DFT results

An O atom (bonded to 3 Ga; 3.48 Å from the defect) at an O vacancy holding two H (charge +2; as one H on metal and a hydroxyl; the missing O was bonded to 3 Ga; nearest metals Ga at 1.8 Å, Ga at 1.9 Å, Ga at 2.2 Å, Ga at 3.4 Å and Ga at 3.7 Å) in amorphous GaZnO_x (Ga/Zn = 5/1) was studied in HSE06 on r²SCAN geometries (remark: such values missed their lab check; a learned potential made the glass), where its ¹⁷O QCC (C_Q) equals 3.62 MHz. Within HSE06 on r²SCAN geometries, an O atom (neighbours Ga at 1.86 Å (which has 3 O), Zn at 1.87 Å (4 O), In at 2.06 Å (6 O); 2.84 Å from the defect) at an O vacancy (charge 0; the missing O was bonded to 1 In, 1 Ga and 1 Zn; nearest metals Ga at 1.4 Å, Zn at 1.8 Å, In at 2.2 Å, Zn at 3.0 Å and In at 3.5 Å) in low-density non-crystalline InGaZnO4 (mass density 5.24 g/cm³) (remark: such values missed their lab check; a learned potential made the glass) is found to have a ¹⁷O QCC (C_Q) of 5.56 MHz and a quadrupolar asymmetry of 0.43. An O atom (bonded to 1 Ga and 2 Zn; 3.85 Å from the defect) at interstitial H (charge +1; as a hydroxyl; nearest metals Ga at 2.3 Å, Zn at 2.6 Å, Ga at 2.7 Å, Zn at 2.9 Å and Zn at 3.1 Å) in amorphous Ga-Zn oxide (Ga:Zn = 1:5) was studied in LAK on r²SCAN geometries (remark: such values missed their lab check; a learned potential made the glass), where its ¹⁷O QCC (C_Q) equals 5.19 MHz. An O atom (bonded to 2 In, 1 Ga and 1 Zn at 1.93 to 2.18 Å) in amorphous oxide with a metal composition of In:Ga:Zn = 4:2:3 (non-defective cell, melt-quench realization 6) was studied in DFT-r2SCAN (remark: such values missed their lab check; a learned potential made the glass), where its ¹⁷O QCC (C_Q) equals 3.33 MHz and its quadrupolar asymmetry equals 0.86. An O atom (bonded to 2 In, 1 Ga and 1 Zn; 3.46 Å from the defect) at an O vacancy holding one H (charge +1; as H on metal; the missing O was bonded to 3 In and 1 Zn; nearest metals In at 1.9 Å, In at 2.2 Å, In at 2.3 Å, Ga at 3.5 Å and Zn at 3.5 Å) in amorphous oxide with a metal composition of In:Ga:Zn = 2:1:1 was studied in HSE06 on r²SCAN geometries (remark: such values missed their lab check; a learned potential made the glass; includes a lasting rearrangement of the glass), where its ¹⁷O QCC (C_Q) equals 1.56 MHz. An O atom (bonded to 1 In and 2 Ga; 3.71 Å from the defect) at interstitial H (charge +1; as a hydroxyl; nearest metals Ga at 2.4 Å, Ga at 2.5 Å, Ga at 2.8 Å, Ga at 2.8 Å and In at 3.2 Å) in amorphous In-Ga-Zn oxide (In:Ga:Zn = 2:3:1) was studied in LAK on r²SCAN geometries (remark: such values missed their lab check; a learned potential made the glass), where its ¹⁷O QCC (C_Q) equals 5.00 MHz. An O atom (bonded to 2 Ga and 1 Zn; to 1 In and 2 Ga without the defect; 2.82 Å from the defect) at an O vacancy (charge 0; the missing O was bonded to 1 In and 2 Ga; nearest metals Ga at 1.2 Å, In at 1.9 Å, Ga at 2.1 Å, Ga at 3.3 Å and Zn at 3.4 Å) in amorphous In-Ga-Zn oxide (In:Ga:Zn = 2:1:2) was studied in DFT-r2SCAN (remark: such values missed their lab check; a learned potential made the glass; it may ionize in a larger cell), where its ¹⁷O QCC (C_Q) equals 3.14 MHz and its quadrupolar asymmetry equals 0.18. Within DFT-r2SCAN, an O atom (bonded to 2 Ga and 1 Zn; 3.51 Å from the defect) at an O vacancy holding one H (charge +1; as H on metal; the missing O was bonded to 1 In, 1 Ga and 1 Zn; nearest metals Ga at 2.0 Å, Zn at 2.3 Å, In at 2.7 Å, Zn at 3.3 Å and Zn at 3.5 Å) in amorphous In-Ga-Zn oxide (In:Ga:Zn = 1:3:6) (remark: such values missed their lab check; a learned potential made the glass; includes a lasting rearrangement of the glass) is found to have a ¹⁷O QCC (C_Q) of 5.08 MHz and a quadrupolar asymmetry of 0.45. Within DFT-r2SCAN, an O atom (bonded to 2 In and 2 Zn; 3.08 Å from the defect) at interstitial H (charge +1; as a hydroxyl; nearest metals Zn at 2.4 Å, Zn at 2.6 Å, In at 2.7 Å, In at 2.9 Å and Zn at 3.0 Å) in amorphous oxide with a metal composition of In:Ga:Zn = 5:1:6 (remark: such values missed their lab check; a learned potential made the glass) is found to have a ¹⁷O QCC (C_Q) of -0.25 MHz and a quadrupolar asymmetry of 0.40. An O atom (bonded to 3 In and 1 Ga; 3.60 Å from the defect) at an O vacancy (charge 0; the missing O was bonded to 2 In and 1 Ga; nearest metals In at 1.8 Å, In at 2.3 Å, Ga at 3.0 Å, Ga at 3.1 Å and Ga at 3.3 Å) in amorphous InGaO_x (In/Ga = 1/1) was studied in LAK on r²SCAN geometries (remark: such values missed their lab check; a learned potential made the glass), where its ¹⁷O QCC (C_Q) equals 3.01 MHz. Within HSE06 on r²SCAN geometries, an O atom (bonded to 3 In and 1 Ga; 3.54 Å from the defect) at an O vacancy holding two H (charge +2; as one H on metal and a hydroxyl; the missing O was bonded to 4 In; nearest metals In at 2.1 Å, In at 2.2 Å, In at 2.3 Å, In at 2.3 Å and In at 3.4 Å) in amorphous oxide with a metal composition of In:Ga:Zn = 10:1:1 (remark: such values missed their lab check; a learned potential made the glass) is found to have a ¹⁷O QCC (C_Q) of 2.82 MHz. An O atom (bonded to 2 In and 2 Zn; 3.56 Å from the defect) at an O vacancy (charge +2; the missing O was bonded to 2 In and 2 Zn; nearest metals In at 2.2 Å, Zn at 2.3 Å, Zn at 2.4 Å, In at 2.6 Å and Zn at 3.4 Å) in amorphous InZnO_x (In/Zn = 1/2) was studied in HSE06 on r²SCAN geometries (remark: such values missed their lab check; a learned potential made the glass; includes a lasting rearrangement of the glass), where its ¹⁷O QCC (C_Q) equals 2.09 MHz.